Formula; Space group; System; Functional; Remark; Result
IrCu; P-6m2; -; BLYP; -; mean atomic volume 14.2 Å^3/atom
SbTaN2O; Fmmm, No. 69; -; DFT-LDA; -; m_e* 0.21 m₀
Sc3InBN5; I4mm, No. 107; -; DFT-LDA; doubtful: it includes the strain energy of another functional's geometry; formation energy from the elements -1.16 eV atom⁻¹
Mg3Cd2O5; I4/mmm; +1.2% biaxial strain in the (100) plane; DFT (PBEsol); -; "elastic strain energy 2.589 meV atom⁻¹; average in-plane stress (tensile positive) 3.273 GPa"